First-principles data

With transition-state theory on r²SCAN+rVV10, we obtain for Mo(CO)6 adsorbed on a full inhibitor layer of 1,3-dimethylimidazol-2-ylidene (bound by IMe → C5H7N2* + ½ H2; 3.4 per nm²) on bare TiN(100) surface (at a gas pressure of 10 Pa, in a 1.78 nm² simulation cell) (remark: not checked against measurements; its electronic state is in doubt; the adsorbed precursor is ionized, so this holds only at about one per cell; with estimated vibrations) a base-10 logarithm of the equilibrium fractional coverage of the intact adsorbate at 250 °C, without reactions of -5.2. With rev-vdW-DF2//r²SCAN+rVV10, we obtain for the reaction O-H* + Ru(tmm)(CO)3 → O-Ru(CO)3(tmm·H)* (Ru(tmm)(CO)3 = tricarbonyl(trimethylenemethane)ruthenium) at a full inhibitor layer of (dimethylamino)dimethyl(octyl)silane (bound by SiMe2(nOct)(NMe2) + H* → SiC10H23* + C2H7N; 2.8 per nm²) on amorphous SiO2 surface with an OH density of 4.1 nm⁻² (A = 1.45 nm² per cell) (remark: not checked against measurements; from a constrained structure, not a true saddle; one patch of a glass that a learned potential made; the slab has a lower form) an ETS relative to the separated reactants of 3.77 eV, a surface reaction barrier starting from the adsorbed state of 4.46 eV and an inhibitor-induced shift in transition-state energy (inhibited minus uninhibited surface, each at its best site) of 3.53 eV. Calculations on the reaction MoO2Cl2 → MoO2Cl* + Cl* at a full inhibitor layer of butanethiol (bound by BuSH + OH* → C4H9S* + H2O; 3.8 per nm²), less one molecule per cell, on hydroxylated monoclinic HfO2(-111), with 2.3 terminal OH and 2.3 bridging OH per nm² (1.31 nm² cell) with r²SCAN+rVV10 (remark: not checked against measurements; in the adsorbed product the ligand only bridges to the surface) yield a ΔEr for forming the adsorbed products from the non-interacting reactants of -1.90 eV. With rev-vdW-DF2//r²SCAN+rVV10, we obtain for the reaction C5H9O2* → C4H9* + CO2 at a full inhibitor layer of pivalic acid (bound by tBuCOOH → C5H9O2* + ½ H2; 3.4 per nm²) on Cu (111), bare (A = 1.48 nm² per cell) (remark: r2SCAN+rVV10 missed its lab check on layers' densities and losses) a kinetic barrier of 2.78 eV and an energy change of reaction, with the gaseous product released from the surface of 1.17 eV. Calculations on MoCl5 adsorbed on Ru(0001) with O adatoms occupying 25% of the hcp hollow sites in a (2×2) array (A = 1.01 nm² per cell) with transition-state theory on optB88-vdW//r²SCAN+rVV10 (remark: not checked against measurements) yield an Arrhenius Ea for molecular desorption at 250 °C of 3.47 eV, a log10(k_des/s⁻¹) for molecular desorption at 150 °C of -22.8, a log10(k_des/s⁻¹) for molecular desorption at 250 °C of -14.9, a log10(k_des/s⁻¹) for molecular desorption at 350 °C of -9.6 and a log10(k_des/s⁻¹) for molecular desorption at 450 °C of -5.7. Calculations on the reaction O-[C4H11Si]* + MoO2Cl2 → O-MoOCl2(O[C4H11Si])* at a full inhibitor layer of butylsilane (bound by SiH3(nBu) + H* → SiC4H11* + H2; 2.7 per nm²), less one molecule per cell, on amorphous Al2O3 surface with an OH density of 7.2 nm⁻² (A = 1.11 nm² per cell) with ωB97M-V//r²SCAN+rVV10 (remark: not checked against measurements; one patch of a glass that a learned potential made; the slab has a lower form) yield a ΔEr for forming the adsorbed products from the non-interacting reactants of -1.13 eV. Calculations on the reaction C2H5* → C2H4 + H* at a full inhibitor layer of iodoethane (bound by EtI → C2H5* + I*; 2.6 per nm²) on Mo (110), bare (A = 1.54 nm² per cell) with rev-vdW-DF2//r²SCAN+rVV10 (remark: r2SCAN+rVV10 missed its lab check on layers' densities and losses) yield a kinetic barrier of 0.29 eV, a reaction energy before product desorption of 0.00 eV, an energy change of reaction, with the gaseous product released from the surface of 1.07 eV and a product desorption energy of 1.07 eV. Calculations on tris(methylcyclopentadienyl)yttrium adsorbed on a full inhibitor layer of aniline (bound by aniline → C6H6N* + ½ H2; 2.7 per nm²), less one molecule per cell, on W (110), bare (A = 1.48 nm² per cell) with transition-state theory on rev-vdW-DF2//r²SCAN+rVV10 (remark: not checked against measurements; with estimated vibrations) yield an Arrhenius Ea for molecular desorption at 250 °C of 1.50 eV, a log10(k_des/s⁻¹) for molecular desorption at 150 °C of 2.0, a log10(k_des/s⁻¹) for molecular desorption at 250 °C of 5.4 and a log10(k_des/s⁻¹) for molecular desorption at 350 °C of 7.7. Calculations on the reaction Mo(CO)6 → MoC4O4* + CO* + CO* on bare W-terminated (0001) WC (at a gas pressure of 10 Pa, in a 0.88 nm² simulation cell) with transition-state theory on optB88-vdW//r²SCAN+rVV10 (remark: r2SCAN+rVV10 missed its lab check on sticking probabilities; a higher saddle may lie on the way; an upper limit; no saddle was found; other bonds change too) yield a base-10 logarithm of the per-site net rate in s⁻¹ at 150 °C, assuming no competing reactions of 4.2, a base-10 logarithm of the per-site net rate in s⁻¹ at 250 °C, assuming no competing reactions of 4.2, a base-10 logarithm of the per-site net rate in s⁻¹ at 350 °C, assuming no competing reactions of 4.1 and a base-10 logarithm of the per-site net rate in s⁻¹ at 450 °C, assuming no competing reactions of 4.1. With r²SCAN+rVV10, we obtain for H2 adsorbed on Si(100)-(2×1), with one H on each dimer atom, carrying the product of MoOF4 → MoOF4* (with new covalent bonds, with further changes of bonds) (A = 1.18 nm² per cell) (remark: the precursor's own reaction is doubtful) a shortest distance from the molecule's H to the surface's Mo of 2.31 Å. With transition-state theory on rev-vdW-DF2//r²SCAN+rVV10 (no better than guessing on published processes), we obtain for the initial uptake of Mo(CO)6 with no inhibitor on bare WC(0001), ending in W versus amorphous SiO2 with 4.1 OH per nm² (p_precursor = 10 Pa) (remark: this method missed its lab check on sticking probabilities; first steps on ideal surfaces, not a film's selectivity; one patch of a glass that a learned potential made; the slab has a lower form; this approach missed its lab check on selectivity; uptake on WC(0001) may be too high) a decimal log of the ratio of uptake rates on WC(0001) and on SiO2 at 150 °C of 11.6, a decimal log of the ratio of uptake rates on WC(0001) and on SiO2 at 250 °C of 10.3 and a decimal log of the ratio of uptake rates on WC(0001) and on SiO2 at 350 °C of 9.3. With ωB97M-V//r²SCAN+rVV10, we obtain for tetrakis(dimethylamido)hafnium adsorbed on (0001) surface of β-Si3N4 bearing 6.0 Si-H bonds and 6.0 NH groups per square nanometer (A = 1.50 nm² per cell) (remark: not checked against measurements) an adsorption energy of the intact molecule, negative when bound of -1.02 eV.